First-principles data

With transition-state theory on rev-vdW-DF2//r2SCAN+rVV10, we obtain for the reaction Hf(NEtMe)4 → HfC12H32N4(H)* (in which the surface's O-H bond parts, with what it took from the surface in brackets; Hf(NEtMe)4 = tetrakis(ethylmethylamido)hafnium) at a full inhibitor layer of bis(dimethylamino)dimethylsilane (bound by SiMe2(NMe2)2 + H* → SiC4H12N* + C2H7N; 1.7 per nm²), less one molecule per cell, on OH-terminated amorphous HfO₂ (6.7 OH nm⁻²) (lateral cell area 1.19 nm², under 10 Pa of gas) (remark: not checked against measurements; a product has no bond to the surface, and might desorb; crowded by its periodic images; one patch of a glass that a learned potential made; the product can fall back, so it assumes a further step that takes 1 s; with estimated vibrations) a log10 of the net rate per site in s⁻¹, ignoring competing reactions (150 °C) of -4.5, a log10 of the net rate per site in s⁻¹, ignoring competing reactions (250 °C) of -7.1 and a log10 of the net rate per site in s⁻¹, ignoring competing reactions (350 °C) of -8.9.

With transition-state theory on rev-vdW-DF2//r2SCAN+rVV10, we obtain for the reaction Mo(CO)6 → Mo(CO)5* + CO* at a full inhibitor layer of benzenethiol (bound by PhSH → C6H5S* + ½ H2; 2.8 per nm²), less one molecule per cell, on clean TiN(100) (lateral cell area 1.78 nm², under 10 Pa of gas) (remark: not checked against measurements; its electronic state is in doubt; the inhibitors move aside, over an unknown barrier; the product can fall back, so it assumes a further step that takes 1 s; with estimated vibrations) a log10 of the net rate per site in s⁻¹, ignoring competing reactions (150 °C) of -7.9, a log10 of the net rate per site in s⁻¹, ignoring competing reactions (250 °C) of -9.4 and a log10 of the net rate per site in s⁻¹, ignoring competing reactions (350 °C) of -10.4.

Calculations on the reaction F* + Hf(MeCp)2Me(OMe) → OMe* + Hf(MeCp)2MeF (Hf(MeCp)2Me(OMe) = methoxo(methyl)bis(methylcyclopentadienyl)hafnium) on amorphous SiO₂ with a surface F density of 4.1 nm⁻² (lateral cell area 1.45 nm², under 10 Pa of gas) with transition-state theory on rev-vdW-DF2//r2SCAN+rVV10 (remark: this method missed its lab check on sticking probabilities; a higher saddle may lie on the way; an unconfirmed saddle; from a constrained structure, not a true saddle; one patch of a glass that a learned potential made; the adsorbed molecule has a nearly broken bond; the slab has a lower form) yield a log10 of the net rate per site in s⁻¹, ignoring competing reactions (150 °C) of -6.0, a log10 of the net rate per site in s⁻¹, ignoring competing reactions (250 °C) of -5.8, a log10 of the net rate per site in s⁻¹, ignoring competing reactions (350 °C) of -5.6 and a log10 of the net rate per site in s⁻¹, ignoring competing reactions (450 °C) of -5.4.

With transition-state theory on rev-vdW-DF2//r2SCAN+rVV10, we obtain for the reaction Ru(EtCp)(dmpd) → C14H19Ru* + H* (by C-H scission; Ru(EtCp)(dmpd) = (2,4-dimethylpentadienyl)(ethylcyclopentadienyl)ruthenium) at a full inhibitor layer of 3-hexyne (bound by hexyne → C6H9* + ½ H2; 2.7 per nm²) on bare copper(111) (lateral cell area 1.48 nm², under 10 Pa of gas) (remark: not checked against measurements; a product has no bond to the surface, and might desorb; an unconfirmed saddle; assumes that the H is carried off; the inhibitors move aside, over an unknown barrier; with estimated vibrations) a log10 of the net rate per site in s⁻¹, ignoring competing reactions (150 °C) of -15.5, a log10 of the net rate per site in s⁻¹, ignoring competing reactions (250 °C) of -12.7 and a log10 of the net rate per site in s⁻¹, ignoring competing reactions (350 °C) of -10.8.

With transition-state theory on rev-vdW-DF2//r2SCAN+rVV10, we obtain for the reaction NiCp2 → Ni(C5H5)* + C5H5* (NiCp2 = bis(cyclopentadienyl)nickel) at a full inhibitor layer of (dimethylamino)trimethylsilane (bound by SiMe3(NMe2) → SiC5H14N* + ½ H2; 1.9 per nm²) on bare ruthenium(0001) (lateral cell area 1.57 nm², under 10 Pa of gas) (remark: not checked against measurements; from a constrained structure, not a true saddle; the inhibitors move aside, over an unknown barrier; the top may be a constrained point on the way into the layer; with estimated vibrations) a log10 of the net rate per site in s⁻¹, ignoring competing reactions (150 °C) of -7.9, a log10 of the net rate per site in s⁻¹, ignoring competing reactions (250 °C) of -6.5 and a log10 of the net rate per site in s⁻¹, ignoring competing reactions (350 °C) of -5.5.

Calculations on the reaction Mo(cht)(CO)3 → C10H7MoO3* + H* (by C-H scission; Mo(cht)(CO)3 = tricarbonyl(cycloheptatriene)molybdenum) at a full inhibitor layer of aniline (bound by aniline → C6H6N* + ½ H2; 2.7 per nm²), less one molecule per cell, on bare W(110) (1.48 nm² cell, gas at 10 Pa) with transition-state theory on rev-vdW-DF2//r2SCAN+rVV10 (remark: not checked against measurements; assumes that the H is carried off; with estimated vibrations) yield a log10 of the net rate per site in s⁻¹, ignoring competing reactions (150 °C) of 4.2, a log10 of the net rate per site in s⁻¹, ignoring competing reactions (250 °C) of 3.8 and a log10 of the net rate per site in s⁻¹, ignoring competing reactions (350 °C) of 2.7.